Compound  Symmetry  Case  Functional  Remark  Result
amorphous In-Ga oxide (In:Ga = 3:1)  -  O atom (bonded to 3 In at 2.06 to 2.14 Å), defect-free, quenched sample 2  HSE06 on r2SCAN geometries  such values missed their lab check; a learned potential made the glass  quadrupole coupling C_Q of ¹⁷O -3.23 MHz
amorphous gallium zinc oxide with an atomic Ga:Zn ratio of 1:5  -  Zn atom (neighbours O at 1.90, 1.93 and 2.00 Å; nearest metal Zn at 2.62 Å; 1.88 Å from the defect) at an O vacancy holding one H (charge 0; as H on metal; the missing O was bonded to 4 Zn; nearest metals Zn at 1.9 Å, Zn at 1.9 Å, Zn at 1.9 Å, Zn at 2.7 Å and Zn at 2.9 Å)  LAK on r2SCAN geometries  not checked against measurements; a learned potential made the glass; it may ionize in a larger cell; the isotropic part lacks core polarization; this form is never the stable one in HSE06  isotropic ⁶⁷Zn hyperfine coupling 220 MHz; principal ⁶⁷Zn hyperfine value (smallest in size) 207 MHz; principal ⁶⁷Zn hyperfine value (middle in size) 210 MHz; principal ⁶⁷Zn hyperfine value (largest in size) 242 MHz
gas-phase dissociation MoCl4(NEt2)⁻ → MoCl3(NEt2)⁻ + Cl  -  -  ωB97M-V//ωB97X-D3(BJ)  not checked against measurements; far from the other functionals  dissociation energy at 0 K 3.69 eV
fcc Cu(111) / one sheet of 2H-MoS2 / fcc Cu(111) junction  -  listed from the bottom up, matched at 19:12:19 surface cells, strained by up to 0.1%, each crystal's close-packed rows turned from the last one's by 7° then 7°, the two leads twinned, taking the sheet's zigzag rows  r2SCAN+rVV10  an idealized interface  interlayer spacing (between the lower Cu and the 2H-MoS2) 2.30 Å; shortest Cu-S distance (between the lower Cu and the 2H-MoS2) 2.29 Å
amorphous 2:1:2 indium-gallium-zinc oxide  -  In atom (bonded to 6 O; 3.40 Å from the defect) at interstitial H (charge +1; as a hydroxyl; nearest metals Zn at 2.5 Å, Zn at 2.6 Å, In at 2.8 Å, Zn at 2.9 Å and Zn at 3.0 Å)  HSE06 on r2SCAN geometries  such values missed their lab check, which had only other elements; a learned potential made the glass  quadrupole coupling C_Q of ¹¹⁵In -168 MHz
monoclinic HfO$_2$  P2$_1$/c  Au interstitial defect (Au$_\text{i}$), net magnetization 1 μB (q = 0), 0 μB (q = -1)  r²SCAN  one charge is never the lowest (negative U); one vibration describes it poorly; the host also self-traps holes; such values missed their lab check  emission width at 0 K (hole capture at charge -1) 0.40 eV
La on Hf's site in a stack of amorphous HfO$_2$ between TiN(001) electrodes with 5.2 more O per nm²  -  distance to the outermost electrode plane 9.5 Å, interface 2, in am-HfO$_2$, coordination 7 O, sheet density 8.6×10¹³ cm⁻²  HSE  one site in one model  charge state at the electrode's Fermi level -1 e; number of Bader electrons that the electrode gains from the defect -0.32; length of the La atom's shortest bond, to O 2.28 Å; Bader charge of the La atom 2.21 e
homogeneous gas reaction in which IrH(CO)$_3$ oxidatively adds NH$_3$ to afford IrH$_2$(NH$_2$)(CO)$_3$  -  -  transition-state theory with Eckart tunneling on PW6B95-D3(BJ)//ωB97X-D3(BJ)  the same calculation in ωB97M-V missed its lab check on rates; may be far slower at low pressure  log10 of the rate constant in cm³ molecule⁻¹ s⁻¹ (100 °C, high-pressure limit) -32.6; log10 of the rate constant in cm³ molecule⁻¹ s⁻¹ (200 °C, high-pressure limit) -28.6; log10 of the rate constant in cm³ molecule⁻¹ s⁻¹ (300 °C, high-pressure limit) -25.9; log10 of the rate constant in cm³ molecule⁻¹ s⁻¹ (400 °C, high-pressure limit) -24.0
a-Si$_3$N$_4$ with 4.3 NH$_2$/nm² and 4.3 NH/nm²  -  reaction [C2H3O2]* + HfCpCl3 → Cl* + [C2H3O2]Hf(C5H5)Cl2 (HfCpCl3 = trichloro(cyclopentadienyl)hafnium) at a full inhibitor layer of acetic acid (bound by AcOH + NH2* → C2H3O2* + NH3; 4.3 per nm²), less one molecule per cell,, supercell area 1.16 nm², p$_{gas}$ = 10 Pa  transition-state theory on rev-vdW-DF2//r2SCAN+rVV10  not checked against measurements; its edge-sharing tetrahedra may be unusually reactive; one patch of a glass that a learned potential made; the slab has a lower form; with estimated vibrations  log10 of the net rate per site in s⁻¹, ignoring competing reactions (150 °C) -11.6; log10 of the net rate per site in s⁻¹, ignoring competing reactions (250 °C) -9.9; log10 of the net rate per site in s⁻¹, ignoring competing reactions (350 °C) -8.7
γ-InSe  -  W interstitial defect (W$_\text{i}$)  r2SCAN+rVV10 with HSE06 band edges  a lower state may be missing; an unsure finite-size correction; unreliable, as a larger cell changes the relaxation energy greatly  relaxation energy (hole capture at charge +2) 0.23 eV; mean phonon energy (hole capture at charge +2) 17 meV
TiN(111) with a mixed O/OH termination (O:OH = 2:1) filling all sites of the next N layer  -  Cl atom (bonded to Mo, and to Ti of the surface; accepting an H bond from O; one of 2 alike) of intact adsorbed MoCl5, adsorbed at an areal density of 1.08/nm²  r2SCAN ΔSCF on r2SCAN+rVV10 geometries  its lab check passed, but had no case like this; an idealized termination; may be in another magnetic state; a bond of the surface opens  core-level Cl 2p3/2 binding energy (from the Fermi level, calibrated to one measured line) 197.96 eV
asymmetric 33.6° grain boundary (-2 -13 5)/(-3 -3 2) (Σ33) in bcc Ta  -  -  r2SCAN + Landauer transport  this method missed its lab check; a lower structure may exist; a form of nearly equal energy has another resistance  specific resistance 1.42 fΩ m²; mean electron reflection probability (incident from the (-2 -13 5) grain) 71.4 %; mean electron reflection probability (incident from the (-3 -3 2) grain) 70.9 %; Landauer conductance per area 0.4997 ×10¹⁵ S/m²
Ru  P6$_3$/mmc  slip by 1/3[2-1-10] on the (0001) plane  LDA on r2SCAN geometries  not checked against measurements  unstable stacking fault energy (also relaxed sideways) 1070 mJ/m²
the gas-phase dissociative electron attachment e⁻ + GaCl2(AsH3) → GaCl(AsH3) + Cl⁻  -  -  ωB97M-V//ωB97X-D3(BJ)  not checked against measurements  thermochemical threshold energy at 0 K -1.39 eV
Au(111) with 5.2×10¹⁴ Cl/cm² on its terrace  -  etch step *AuCl + *Cl → AuCl2(g) (the Au is an adatom, and takes Cl from the terrace), lateral cell area of 1.16 nm²  RPBE//r2SCAN+rVV10  not checked against measurements  activation barrier 0.38 eV; reverse barrier (from the adsorbed products) 1.00 eV
CH3NN adsorbed on Pt(111)  -  -  rev-vdW-DF2  -  shortest bond from adsorbate N to surface Pt 1.98 Å; C-H bond length within the adsorbate 1.10 Å; C-N bond length within the adsorbate 1.47 Å; N-N bond length within the adsorbate 1.23 Å